{"formula": "W₄Mo₃", "sg": "R3m", "case": "(112̄0) surface, 11.1-Å-thick slab", "xc": "hybrid DFT (HSE06)", "calculated bandgap [eV]": 0.00}
{"formula": "Mg₂Cd₂TeS₃", "sg": "Cm", "xc": "GLLB-SC", "calculated bandgap [eV]": 2.48}
{"formula": "Pb2O3", "sg": "Pnma", "case": "(001) surface, 5.9 Å film", "xc": "DFT (r2SCAN)", "calculated bandgap [eV]": 1.69}
{"formula": "Na₅Li₃", "sg": "Im3̄m", "xc": "DFT (r2SCAN)", "calculated bandgap [eV]": 0.00}
{"formula": "InNbO₄", "sg": "C2", "xc": "MN12-SX", "calculated bandgap [eV]": 4.11}
{"formula": "PrIrGe", "sg": "Pnma", "xc": "GAM", "calculated bandgap [eV]": 0.00}
{"formula": "Ta₃MoW₄B₄", "sg": "Amm2", "xc": "hybrid DFT (HSE06)", "calculated bandgap [eV]": 0.00}
{"formula": "SrSiAs₂", "sg": "I4̄2d", "case": "(110) surface, 5.0-Å-thick slab", "xc": "DFT (PBEsol)", "calculated bandgap [eV]": 1.11}